Simulation summary

Compound  Space group  System  Theory  Result
Cd<sub>3</sub>Sn<sub>2</sub>PbAs<sub>3</sub>Sb<sub>3</sub>  No. 8  -  sX-LDA  average DOS within approximately ±0.4 eV of the Fermi level 0.099 states/eV per atom
V2MoAl  P42/mmc  Re substituting for Mo, 1 in 8  HSE12s  average DOS within approximately ±0.4 eV of the Fermi level 0.704 states/eV per atom
Ti<sub>2</sub>RuAu  No. 123  (110) surface plane, t<sub>film</sub> = 6.4 Å  PBEsol  γ<sub>surf</sub> 1.89 J m⁻²
HfTiNi2  R-3m  (11-20) surface, 8.3 Å film  MGGAC  E<sub>vac</sub> − E<sub>F</sub> 4.03 eV